Calculations on Pca2₁ Hf₀.₅Zr₀.₅O₂:C (1.56% anion-site substitution, 1.56% of O sites vacant for charge compensation) (stress-free, one quasi-random Hf16Zr16CO62 cell) with r2SCAN+rVV10 yield a mean Born effective charge of Hf of 5.25 e, a mean Born effective charge of Zr of 5.28 e, a mean Born effective charge of O of -2.66 e and a mean Born effective charge of C of -3.48 e.